Calculations on an O atom (neighbours Ga at 1.83 Å (which has 4 O), Ga at 1.87 Å (5 O), In at 2.22 Å (5 O); 3.32 Å from the defect) at an O vacancy (charge 0; the missing O was bonded to 2 In and 1 Zn; nearest metals In at 1.8 Å, In at 1.9 Å, Zn at 2.0 Å, Ga at 3.0 Å and Zn at 3.4 Å) in a-InGaZnO₄ obtained at a quenching rate of 3 K ps⁻¹ with LAK ΔSCF on r2SCAN geometries (remark: not checked against measurements; a learned potential made the glass) yield a XPS chemical shift ΔEb of the O 1s level relative to its mean in the defect-free film of -0.60 eV. Calculations on an O atom (bonded to 2 Si at 1.57 to 1.74 Å with an angle of 154°; 3.5 Å from the defect's centre; 4.7 Å into the amorphous SiO2 from the interface) at an O dangling bond (backed by one Si) (charge -1; 3.1 Å into the amorphous SiO2 from the interface) in a stack of SiO₂ on (001) silicon (model 4) with PBEsol ΔSCF on HSE06 geometries (remark: atoms' shifts narrowly missed their lab check; one small model of the interface) yield an O 1s chemical shift from the average binding energy in the bulk-like region of the amorphous SiO₂ in the absence of the defect of -2.32 eV, an O 1s core-level shift in the initial-state approximation, relative to the average for atoms inside the amorphous SiO₂ in the absence of the defect of -2.11 eV and a final-state term in ΔEB(O 1s), taking the interior mean of the defect-free amorphous SiO₂ as zero of -0.21 eV. With HSE06 ΔSCF on r2SCAN+rVV10 geometries, we obtain for an O atom (in Cl2HMoOS; bonded to Mo) of the adsorbed product of the step O-MoOCl3* + H2S → O-MoOCl2(SH)* + HCl (earlier: MoOCl4 binds at O-H and loses Cl as HCl) on (101) surface of α-cristobalite SiO₂ with a single-silanol density of 4.9 nm⁻² (coverage 0.61 per nm²) (remark: not checked against measurements; the product may have lower forms) an O 1s core-electron binding energy shift (ΔCEBE) relative to O bound to Mo in an isolated MoOCl₄ molecule of -1.17 eV. With PBEsol ΔSCF on r2SCAN+rVV10 geometries, we obtain for an O atom (bonded to C, and to Hf of the surface) of intact adsorbed hexafluoroacetylacetone (enol) on bare monoclinic HfO2(-111) (coverage 0.76 per nm²) (remark: not checked against measurements; at best metastable, as a reacted form is lower) a core-level O 1s binding-energy shift (relative to O bonded to C in gaseous Hhfac) of -2.04 eV.